DFT results

orthorhombic Ba2 Hf1 O5 S1 Zr1 (Imma, no. 74) by AM05 (remark: doubtful: it includes the strain energy of another functional's geometry) -> enthalpy of mixing ΔH$_{mix}$ from the P4/mmm end members Ba$_2$HfZrO$_6$ and Ba$_2$HfZrS$_6$ 56.27 meV per atom